At the r²SCAN level, an O atom (bonded to 2 In and 2 Zn; 3.88 Å from the defect) at interstitial H (charge +1; as a hydroxyl; nearest metals Zn at 2.4 Å, In at 2.7 Å, Ga at 2.8 Å, In at 2.8 Å and Zn at 3.0 Å) in amorphous In-Ga-Zn oxide (In:Ga:Zn = 5:1:3) (remark: not checked against measurements; a learned potential made the glass; without the cell's charged background, about 0.2 eV higher per unit of positive charge; with the core hole its sign may differ) shows an initial-state O 1s core-level shift (CLS) from the mean O binding energy in the defect-free film of 0.35 eV and an O 1s BE shift (initial state only, same atom, defective minus pristine) of 0.11 eV. According to r²SCAN, the Σ3 (22-1)/(001)[1-10] asymmetric tilt grain boundary in rock-salt TaC (remark: not checked against measurements) has a grain boundary energy of 2.017 J/m^2 and an excess volume per unit area of 0.11 Å. According to DFT-LDA, Al-substituted rutile TiO2 (8-f.u. supercell, 2 Al_Ti, 1 oxygen vacancy) (single-domain epitaxial (001) film at 0 K, biaxial strain of +2%, fixed cell, most stable of the arrangements tested, Cm phase, ideal rutile frame with a ≤ b) (remark: the same calculation in r2SCAN+rVV10 missed its lab check; undoped rutile TiO2 comes out much too soft) has an avg. static dielectric constant κ of 44.1, a static relative permittivity along the film normal of 74.1, an εa(0) of 29.0, a zero-frequency dielectric constant for E ∥ b of 29.0 and a static permittivity parallel to the c axis of 74.2. At the PBEsol on HSE06 geometries level, a nearest-neighbor C_O–F_O pair in monoclinic HfO2 (P2_1/c) (charge 0, spin 1/2, on the O site with 4 Hf at a mean 2.20 Å and the O site with 3 Hf at a mean 2.08 Å, about C1 symmetry, nucleus: C with 4 Hf at 2.18 to 2.24 Å, part of the defect and with the most spin) (remark: this charge is never the stable one) shows a ¹³C isotropic hyperfine parameter a_iso of 27.6 MHz, a dipolar ¹³C hyperfine coupling constant T (A∥ = a_iso + 2T) of 52.5 MHz and a Voronoi spin population of the atom of 0.624 electrons. At the PBE0-D3(BJ)//ωB97X-D3(BJ) level, the reaction C2F5CH2OH(g) + e⁻ → C2F5(g) + CH2OH⁻(g) (parent molecule: 2,2,3,3,3-pentafluoro-1-propanol) (remark: not checked against measurements) shows a reaction threshold energy from thermochemistry at 0 K of 4.12 eV. According to r2SCAN+rVV10, the reaction O-H* + MoOCl4 → O-MoCl4(OH)* on native oxide of tungsten, modeled as amorphous WO3 with 4.1 OH per nm² (1.46 nm² periodic slab model) (remark: one patch of a glass that a learned potential made; other bonds change too) has a newly formed H-O bond length in the product of 0.97 Å and a newly formed Mo-O bond length in the product of 1.83 Å. According to harmonic transition-state theory on rev-vdW-DF2, the elementary step SiCl2F* + * → SiCl2* + F* on CoSi2(111) with Si termination (remark: this method missed its lab check on barriers) has a log10 k_fwd (s⁻¹) at 200 °C of 6.6, a log10 k_fwd (s⁻¹) at 300 °C of 7.6, a log10 k_fwd (s⁻¹) at 400 °C of 8.4 and a log₁₀(k_−1/s⁻¹), reverse step, per site with θ = 1 for each reacting adsorbate, T = 300 °C of 10.2. At the RPBE on rescaled r2SCAN geometries level, an unsupported nanowire of diameter 0.8 nm with its axis along [100], made of WSi2 (I4/mmm) (12-atom W4Si8 repeat unit, axial transport at 300 K) (remark: not checked against measurements) shows a ballistic conductance Gb with EF shifted by -0.2 eV of 4.53 G₀, a ballistic conductance Gb with EF shifted by -0.1 eV of 3.10 G₀, a ballistic conductance Gb with EF shifted by +0.1 eV of 3.86 G₀ and a ballistic conductance Gb with EF shifted by +0.2 eV of 2.84 G₀. According to transition-state theory on ωB97M(2)//PBE0-D3(BJ), the gas-phase reaction TaF5 + SiH4 → TaHF4 + SiH3F (remark: not checked against measurements) has a log10 of the effective first-order rate constant in s⁻¹ for 100 Pa of coreactant at 200 °C of -4.8, a log10 of the effective first-order rate constant in s⁻¹ for 100 Pa of coreactant at 300 °C of -3.4 and a log10 of the effective first-order rate constant in s⁻¹ for 100 Pa of coreactant at 400 °C of -2.4. According to r2SCAN with semicore states, an O atom (bonded to 1 In, 1 Ga and 1 Zn at 1.81 to 2.08 Å) in reduced-density amorphous InGaZnO4 (ρ = 5.53 g cm⁻³) (pristine structure from quench run 6) (remark: such values missed their lab check; a learned potential made the glass) has a ¹⁷O quadrupolar coupling constant C_Q of 3.98 MHz. At the PBE0-D3(BJ)//ωB97X-D3(BJ) level, the gas-phase dissociative electron attachment e⁻ + RuHF → RuF + H⁻ (remark: not checked against measurements; a ground state's spin is unsure) shows a reaction threshold energy from thermochemistry at 0 K of 2.09 eV. According to ωB97M-V//ωB97X-D3(BJ), the gas-phase ion-pair formation e⁻ + SiEtF3 → SiF3⁻ + C2H5⁺ + e⁻ (remark: not checked against measurements) has a reaction threshold energy from thermochemistry at 0 K of 9.69 eV. At the r²SCAN level, an O atom (bonded to 2 Ga and 1 Zn; 2.65 Å from the defect) at an O vacancy (charge +2; the missing O was bonded to 2 Ga and 1 Zn; nearest metals Zn at 1.9 Å, Ga at 2.2 Å, Zn at 2.5 Å, Zn at 2.6 Å and Ga at 2.9 Å) in amorphous InGaZnO_x (In/Ga/Zn molar ratio 1/1/2) (remark: such values missed their lab check; a learned potential made the glass; includes a lasting rearrangement of the glass) shows a ¹⁷O quadrupolar coupling constant C_Q of 4.64 MHz and a quadrupole asymmetry parameter η of 0.63. At the r²SCAN level, Ti at the coincidence interface of Ru(0001) with Al-terminated α-Al2O3(0001) (area per solute 0.76 nm², supercell with 3:1 surface cells, rotation angle 30°, in-plane strains in Al2O3 of -1.6% and -1.6%) (remark: not checked against measurements; an idealized interface, with no sites tried inside the Al2O3; the cell's two interfaces act on each other across the thin layer) shows an impurity segregation energy from substitutional solution in bulk ruthenium, energetically most favourable site (negative if bound) of -0.63 eV. According to RPBE on rescaled r2SCAN geometries, a freestanding 0.95-nm-thick (111)-oriented thin film of Ag (Fm-3m) (4-monolayer film, J ∥ [10-1], 300 K) (remark: not checked against measurements) has a ballistic conductance per width G/W at -0.2 eV relative to the Fermi level of 10.8 G₀/nm, a ballistic conductance per width G/W at -0.1 eV relative to the Fermi level of 10.9 G₀/nm, a ballistic conductance per width G/W at +0.1 eV relative to the Fermi level of 11.3 G₀/nm and a ballistic conductance per width G/W at +0.2 eV relative to the Fermi level of 11.4 G₀/nm. At the ωB97M-V/SMD//B3LYP-D4 with no outer waters level, aqueous [Ru(C3H4N2)(OH)(H2O)4]⁺ (octahedral, singlet, ligand bound by 1 ring N, protonated at ring N; ligand, in any protonation state: imidazole) shows a HOMO level of -7.421 eV, a lowest virtual orbital energy εL (possibly a diffuse state) of 0.553 eV, a continuum solvation energy of -325.4 kJ mol⁻¹ and an electric dipole moment μ (centre-of-mass origin) of 9.45 D. According to harmonic transition-state theory on r2SCAN+rVV10//rev-vdW-DF2, the reaction Ru(CH2CHCHCH2)(PhEt)* → Ru(cyclo[C(CHCH3)CHCHCHCHCH])(CH2CHCHCH2)* + H* on Ru(0001) precovered with 0.6 PhEt per nm² (1.59 nm² cell, PhEt: ethylbenzene) (remark: the same calculation in rev-vdW-DF2 missed its lab check on clean surfaces' barriers; may be too fast, as any rise to the separated fragments isn't counted) has a log10 k_fwd (s⁻¹) at 200 °C of 10.4, a log10 k_fwd (s⁻¹) at 300 °C of 10.9, a log10 k_fwd (s⁻¹) at 400 °C of 11.2 and a log10(reaction probability per collision from the gas) at 300 °C, site blocking by the layer ignored of 0.0. According to r²SCAN, As-doped wurtzite Al0.67Sc0.33N (2.08% anion substitution) (zero pressure, one Al32Sc16N47As SQS) has a static dielectric constant perpendicular to c at fixed strain of 9.76 and a c-axis static dielectric constant, strain-clamped of 13.45. At the ωB97M-V//ωB97X-D3(BJ) level, CFClBr⁻ formation by electron attachment to gas-phase CFClBrI with loss of a neutral iodine atom (remark: not checked against measurements) shows a reaction threshold energy from thermochemistry at 0 K of -0.40 eV. At the ωB97M-V/SMD//B3LYP-D4 level, the second transition state in the aqueous cleavage of the Ge-Ge bond of GeH2(GeH3)-GeH3 (a cluster model of germanium) by water (helped by NH3) (3 further explicit waters, etchant at 1 mol/L, direct path with no adduct; at this point: H transfer) shows an IAO net charge q(Ge) of the central atom of 0.66 e and an IAO charge q(Ge) of the leaving atom of -0.06 e. At the LAK level, La on Hf's site in a stack of amorphous HfO2 and amorphous SiO2 between TiN(001) electrodes with 1.7 more O per nm² (site 2.9 Å from the electrode's outer plane (interface 1, amorphous HfO2), 1 N + 6 O neighbours, 8.6×10¹³ /cm²) (remark: one site in one model; includes a wider rearrangement of the stack; only its sign was checked against measurements) shows an electron Schottky barrier shift (positive if the effective work function rises) of -0.07 eV. According to HSE, the point defect Mg_C in cubic diamond (C) (ground-state structure at each charge state q) has a P_min (q = 0), lowest principal value of the elastic dipole tensor Pij (P > 0 for expansion) of 28.1 eV, a median of the three elastic dipole tensor eigenvalues for the defect with charge 0 (positive when the crystal tends to expand) of 29.3 eV and a highest principal component of the elastic dipole tensor, P_max (charge state 0, positive for expansion of the host) of 35.9 eV. According to PBE0-D3(BJ), the gas-phase reaction NiCp2 + HF → NiCpF + CpH (remark: not checked against measurements; the saddle lies below the separated products; the barrier from the reactants' complex may be much higher) has a Δ‡H (one step, 298 K, from separated reactants) of 59.7 kJ mol⁻¹ and an Eyring activation entropy of one step at 298 K and 1 bar, with separated reactants as reference of -115 J/(mol K). At the HSE level, the point defect Ti_Hf in HfSiO4 (I4_1/amd) (ground-state structure at each charge state q) (remark: the supercell may bias an open shell's anisotropy; not checked against measurements) shows an isotropic elastic dipole in charge state -1 with the Fermi level at the VBM (positive for lattice expansion) of -0.9 eV.